DFT (r2SCAN) predicts that LaMnNi4 [Cmmm, #65] has a net moment of 0.81 μB/atom.
DFT (r2SCAN) predicts that Rh8Zn [I4/mmm] has a net moment of 0.44 μB/atom.
DFT (r2SCAN) predicts that Cu11S8 [R3m, #160] has a net moment of 0.00 μB/atom.
DFT (r2SCAN) predicts that Bi3O3(BO3) [R-3, #148] has a net moment of 0.00 μB/atom.
r²SCAN+D4 gives ArAs2 [P-3m1, #164] a net moment of 0.00 μB/atom.
DFT-PBE predicts that Y6Ir2Al [Immm, #71] has a net moment of 0.00 μB/atom.
optB86b-vdW gives bismuth trioxide (Bi2O3) [P4/nmm, #129] a net moment of 0.00 μB/atom.
DFT (r2SCAN) gives BeCrF3 [Pm-3m, #221] a net moment of 0.00 μB/atom.
DFT (r2SCAN) predicts that ordered K0.5Na0.5BiO2 [C2, #5] has a net moment of 0.00 μB/atom.
DFT (r2SCAN) gives PdAu2Ga6 [I4/mmm] a net moment of 0.00 μB/atom.
r²SCAN+U+rVV10 predicts that FePdOCl3 [Pm, #6] has a net moment of 0.00 μB/atom.
DFT (r2SCAN) gives Cs2MgSi4 [F-43m] a net moment of 0.00 μB/atom.
DFT (r2SCAN) gives Ba2AgWO6 [C2/m, #12] a net moment of 0.00 μB/atom.
DFT (r2SCAN) predicts that LiTaPt2 [C2/m] has a net moment of 0.00 μB/atom.
DFT (r2SCAN) predicts that EuTa2O6 [Pnma, #62] has a net moment of 0.00 μB/atom.
DFT-PBEsol predicts that ErTmN2 [R-3m, #166] (remark: 4f moments left out) has a net moment of 0.00 μB/atom.